* one N<sub>2</sub> molecule on free-standing monolayer 1H-MoS<sub>2</sub> with a vacancy of one Mo and all its six S neighbours, activated complex for permeation: r2SCAN+rVV10 (remark: the gas bonds to the opening on its way, and may stay there; the molecule can also react with the sheet) distance of its centre of mass from the sheet's mid-plane 2.85 Å, lateral distance of its centre of mass from the defect's centre 1.28 Å, acute angle between the molecule's axis and the sheet's normal 24 degrees, Bader charge of the molecule -0.06 e, shortest distance from the molecule's N to the sheet's Mo 2.83 Å, N-N bond length in the molecule 1.101 Å
* one O2 molecule on free-standing graphene with a six-atom hole (one ring) whose 6 rim atoms each carry one H, in its physisorption well: r2SCAN+rVV10 distance of its centre of mass from the sheet's mid-plane 2.32 Å, lateral distance of its centre of mass from the defect's centre 0.55 Å, acute angle between the molecule's axis and the sheet's normal 68 degrees, Bader charge of the molecule -0.03 e, shortest distance from the molecule's O to the sheet's H 2.71 Å, shortest distance from the molecule's O to the sheet's C 3.19 Å
* one H<sub>2</sub> molecule on defect-free suspended single-layer 1H-WS<sub>2</sub>, dissociated, with chemical bonding to the sheet: r2SCAN+rVV10 (remark: bonds of the sheet break open; one such state, which may not be the lowest) distance of its centre of mass from the sheet's mid-plane 1.49 Å, Bader charge of the molecule's atoms together -0.43 e, shortest distance from the molecule's H to the sheet's W 1.80 Å, shortest distance from the molecule's H to the sheet's S 1.39 Å, H-H distance between the molecule's formerly bonded atoms 3.636 Å, largest displacement of an atom of the sheet 0.42 Å